Computed values

- amorphous SiO2 with 4.1 OH per nm², HfI4 adsorbed on a full inhibitor layer of bis(dimethylamino)dimethylsilane (bound by SiMe2(NMe2)2 + H* → SiC4H12N* + C2H7N; 2.1 per nm²), less one molecule per cell,, 1.45 nm² cell: optB88-vdW//r2SCAN+rVV10 (remark: not checked against measurements; one patch of a glass that a learned potential made; the reference layer relaxed to a lower form; the slab has a lower form) adsorption energy of the intact molecule, negative when bound -0.80 eV
- a-HfO$_{2}$ (6.7 OH/nm²), isopropanol adsorbed, supercell area of 1.19 nm²: r2SCAN+rVV10 (remark: not checked against measurements; one patch of a glass that a learned potential made) adsorption energy of the intact molecule, negative when bound -1.25 eV
- a-Al$_{2}$O$_{3}$ (7.2 OH/nm²), MoCl5 adsorbed, supercell area of 1.11 nm²: optB88-vdW//r2SCAN+rVV10 (remark: not checked against measurements; includes a rearrangement of the surface; one patch of a glass that a learned potential made; the reference surface relaxed to a lower form; the slab has a lower form) adsorption energy of the intact molecule, negative when bound -1.92 eV
- Mo(110) (clean surface), MoO2Cl2 adsorbed on a full inhibitor layer of ethanol (bound by EtOH → C2H5O* + ½ H2; 5.9 per nm²), supercell area of 1.54 nm²: optB88-vdW//r2SCAN+rVV10 (remark: not checked against measurements; it binds more strongly between the inhibitors; the adsorbed precursor is ionized, so this holds only at about one per cell) adsorption energy of the intact molecule, negative when bound -1.24 eV
- GaN(0001) with 0.75 ML OH + 0.25 ML H$_{2}$O on the surface Ga atoms, (dimethylamino)trimethylsilane adsorbed, supercell area of 1.05 nm²: HSE06-D3(BJ)//r2SCAN+rVV10 (remark: not checked against measurements; the polar slab has an unscreened field; the slab has a lower form) adsorption energy of the intact molecule, negative when bound -0.67 eV
- Si(100)-(2×1) with H-Si-Si-H surface dimers (one H per dimer atom), RuO4 adsorbed, supercell area of 1.18 nm²: optB88-vdW//r2SCAN+rVV10 (remark: not checked against measurements; a lower, reacted state exists; an electron probably moves on adsorption) adsorption energy of the intact molecule, negative when bound -0.42 eV
- Ru(0001) (clean surface), (ethylcyclopentadienyl)(pyrrolyl)ruthenium adsorbed on a full inhibitor layer of aniline (bound by aniline → C6H6N* + ½ H2; 1.9 per nm²), supercell area of 1.57 nm²: optB88-vdW//r2SCAN+rVV10 (remark: not checked against measurements; the inhibitors move aside, over an unknown barrier) adsorption energy of the intact molecule, negative when bound -1.72 eV
- clean (100) surface of TiN, MoOF4 adsorbed on a full inhibitor layer of butanethiol (bound by BuSH → C4H9S* + ½ H2; 5.6 per nm²), supercell area of 1.78 nm²: rev-vdW-DF2//r2SCAN+rVV10 (remark: not checked against measurements; its electronic state is in doubt; the adsorbed precursor is ionized, so this holds only at about one per cell; the reference layer relaxed to a lower form) adsorption energy of the intact molecule, negative when bound -0.58 eV
- 4H-SiC(0001), with one H on each top Si atom, bis(cyclopentadienyl)ruthenium adsorbed, 0.98 nm² cell: r2SCAN+rVV10 (remark: not checked against measurements; on the hexagonally stacked one of this polytype's two terraces) adsorption energy of the intact molecule, negative when bound -0.40 eV
- a-Si$_{3}$N$_{4}$ with 4.3 NH$_{2}$/nm² and 4.3 NH/nm², Hf(NO3)4 adsorbed on a full inhibitor layer of acetylacetone (enol) (bound by Hacac + NH2* → C5H7O2* + NH3; 3.4 per nm²), supercell area of 1.16 nm²: rev-vdW-DF2//r2SCAN+rVV10 (remark: not checked against measurements; one patch of a glass that a learned potential made; the slab has a lower form) adsorption energy of the intact molecule, negative when bound -1.44 eV
- W(110) (clean surface), (cyclopentadienyl)trimethoxohafnium adsorbed on a full inhibitor layer of acetic acid (bound by AcOH → C2H3O2* + ½ H2; 7.4 per nm²), supercell area of 1.48 nm²: r2SCAN+rVV10 (remark: not checked against measurements) adsorption energy of the intact molecule, negative when bound -0.58 eV
- Cu(111) (clean surface), HfCl4 adsorbed, supercell area of 0.88 nm²: optB88-vdW//r2SCAN+rVV10 (remark: not checked against measurements) adsorption energy of the intact molecule, negative when bound -0.78 eV